Simulation summary

- ligand-exchange reaction SiH$_2$(CH$_2$CH$_3$)(N(CH$_3$)$_2$) + Zn(C$_2$H$_5$)$_2$ → SiH(CH$_2$CH$_3$)$_2$(N(CH$_3$)$_2$) + ZnH(C$_2$H$_5$) in the gas phase: transition-state theory with Eckart tunneling on PW6B95-D3(BJ)//ωB97X-D3(BJ) (remark: not checked against measurements) log₁₀[k$_∞$(100 °C)/(cm³ molec⁻¹ s⁻¹)] -27.7, log₁₀[k$_∞$(200 °C)/(cm³ molec⁻¹ s⁻¹)] -25.4, log₁₀[k$_∞$(300 °C)/(cm³ molec⁻¹ s⁻¹)] -23.9, log₁₀[k$_∞$(400 °C)/(cm³ molec⁻¹ s⁻¹)] -22.8
- B(CH$_3$)$_2$(NH$_2$) + NH$_3$ → B(CH$_3$)(NH$_2$)$_2$ + CH$_4$ (gas-phase protonolysis): transition-state theory with Eckart tunneling on CCSD(T)//ωB97X-D3(BJ) (remark: the same calculation in ωB97M-V missed its lab check on rates) log₁₀[k$_∞$(100 °C)/(cm³ molec⁻¹ s⁻¹)] -37.5, log₁₀[k$_∞$(200 °C)/(cm³ molec⁻¹ s⁻¹)] -32.6, log₁₀[k$_∞$(300 °C)/(cm³ molec⁻¹ s⁻¹)] -29.2, log₁₀[k$_∞$(400 °C)/(cm³ molec⁻¹ s⁻¹)] -26.7
- gas-phase formation of Pt(SiCl3)Cl(CO)2 and HCl from PtCl2(CO)2 and SiHCl3 by silylation: transition-state theory with Eckart tunneling on r²SCAN-D4//ωB97X-D3(BJ) (remark: not checked against measurements; a lower saddle may exist) log₁₀[k$_∞$(100 °C)/(cm³ molec⁻¹ s⁻¹)] -32.0, log₁₀[k$_∞$(200 °C)/(cm³ molec⁻¹ s⁻¹)] -28.4, log₁₀[k$_∞$(300 °C)/(cm³ molec⁻¹ s⁻¹)] -26.1, log₁₀[k$_∞$(400 °C)/(cm³ molec⁻¹ s⁻¹)] -24.5
- GeCl$_4$ + HN(CH$_3$)$_2$ → GeCl$_3$N(CH$_3$)$_2$ + HCl (gas-phase protonolysis): transition-state theory with Eckart tunneling on PW6B95-D3(BJ)//ωB97X-D3(BJ) (remark: the same calculation in ωB97M-V missed its lab check on rates) log₁₀[k$_∞$(100 °C)/(cm³ molec⁻¹ s⁻¹)] -19.5, log₁₀[k$_∞$(200 °C)/(cm³ molec⁻¹ s⁻¹)] -18.5, log₁₀[k$_∞$(300 °C)/(cm³ molec⁻¹ s⁻¹)] -17.8, log₁₀[k$_∞$(400 °C)/(cm³ molec⁻¹ s⁻¹)] -17.3
- gas-phase ligand exchange MoH2(EtCp)2 + Zn(C2H5)2 → MoH(C2H5)(EtCp)2 + ZnH(C2H5): transition-state theory with Eckart tunneling on PW6B95-D3(BJ)//ωB97X-D3(BJ) (remark: not checked against measurements) log₁₀[k$_∞$(100 °C)/(cm³ molec⁻¹ s⁻¹)] -41.2, log₁₀[k$_∞$(200 °C)/(cm³ molec⁻¹ s⁻¹)] -36.0, log₁₀[k$_∞$(300 °C)/(cm³ molec⁻¹ s⁻¹)] -32.5, log₁₀[k$_∞$(400 °C)/(cm³ molec⁻¹ s⁻¹)] -30.1
- vapor-phase ligand metathesis of HfCl$_4$ with BBr$_3$ giving HfBrCl$_3$ and BBr$_2$Cl: transition-state theory with Eckart tunneling on ωB97M-V//ωB97X-D3(BJ) (remark: not checked against measurements) log₁₀[k$_∞$(100 °C)/(cm³ molec⁻¹ s⁻¹)] -16.0, log₁₀[k$_∞$(200 °C)/(cm³ molec⁻¹ s⁻¹)] -15.8, log₁₀[k$_∞$(300 °C)/(cm³ molec⁻¹ s⁻¹)] -15.6, log₁₀[k$_∞$(400 °C)/(cm³ molec⁻¹ s⁻¹)] -15.5
- GeCl$_3$I + HI → GeCl$_2$I$_2$ + HCl (gas-phase protonolysis): transition-state theory with Eckart tunneling on ωB97M-V//ωB97X-D3(BJ) (remark: this method missed its lab check on rates) log₁₀[k$_∞$(100 °C)/(cm³ molec⁻¹ s⁻¹)] -33.5, log₁₀[k$_∞$(200 °C)/(cm³ molec⁻¹ s⁻¹)] -29.2, log₁₀[k$_∞$(300 °C)/(cm³ molec⁻¹ s⁻¹)] -26.4, log₁₀[k$_∞$(400 °C)/(cm³ molec⁻¹ s⁻¹)] -24.4
- vapor-phase ligand metathesis of W(CH$_3$)$_6$ with Zn(C$_2$H$_5$)$_2$ giving W(C$_2$H$_5$)(CH$_3$)$_5$ and Zn(C$_2$H$_5$)(CH$_3$): transition-state theory with Eckart tunneling on ωB97M-V//ωB97X-D3(BJ) (remark: not checked against measurements; overstated, as the saddle lies below the reactants) log₁₀[k$_∞$(100 °C)/(cm³ molec⁻¹ s⁻¹)] -18.9, log₁₀[k$_∞$(200 °C)/(cm³ molec⁻¹ s⁻¹)] -18.5, log₁₀[k$_∞$(300 °C)/(cm³ molec⁻¹ s⁻¹)] -18.3, log₁₀[k$_∞$(400 °C)/(cm³ molec⁻¹ s⁻¹)] -18.1